AlC2InV4 [P-6m2, #187], (11-20) face, 7.3 Å thick film by r2SCAN+D3(BJ)-ATM -> work function 3.87 eV
Cr4Ru, slab model of the (100) surface, thickness ≈ 10 Å, indexed as {210} in the underlying cubic cell, Mn substituted for the outermost Cr by PBEsol (remark: doubtful) -> work function 4.47 eV
AlCrMnTi [F-43m, #216], (110) face, 6.3 Å thick film by LDA -> work function 4.25 eV
AlCuPt [F-43m, #216], (110) face, 8.2 Å thick film by PBEsol -> work function 4.66 eV